Formula  Symmetry  Case  Method  Remark  Result
SrGa5(10-10) surface  #191  11.8 Å film  HSE06 hybrid DFT  doubtful  electronic DOS in a window of about ±0.2 eV centered on the Fermi energy 0.428 states/eV per atom
Fe4CoPt2Ni(110) surface  #99  5.7 Å film  HSE06 hybrid DFT  -  electronic DOS in a window of about ±0.2 eV centered on the Fermi energy 0.339 states/eV per atom; largest local spin magnetic moment μ_spin 3.554 μ_B
Mg2Pd5Al(100) surface  #55  8.1 Å film  r2SCAN meta-GGA  -  electronic DOS in a window of about ±0.2 eV centered on the Fermi energy 0.343 states/eV per atom
RuAl8  I4/mmm  (101) surface, 14.2 Å film  DFT (PBEsol)  -  electronic DOS in a window of about ±0.2 eV centered on the Fermi energy 0.443 states/eV per atom
SrTiNiAs2  I-4m2  -  r2SCAN meta-GGA  -  electronic DOS in a window of about ±0.2 eV centered on the Fermi energy 0.181 states/eV per atom
HfRhAl  Pnma  (100) surface, 12.6 Å film  DFT (PBEsol)  -  electronic DOS in a window of about ±0.2 eV centered on the Fermi energy 0.554 states/eV per atom
Ti2TaSb  P4/mmm  (110) surface, 9.7 Å film  r2SCAN meta-GGA  -  electronic DOS in a window of about ±0.2 eV centered on the Fermi energy 0.816 states/eV per atom
CaIrSn  -  (100) film, about 11 Å thick (on the ordered crystal's own axes), with Mg for the outermost Ca  r2SCAN meta-GGA  -  electronic DOS in a window of about ±0.2 eV centered on the Fermi energy 0.554 states/eV per atom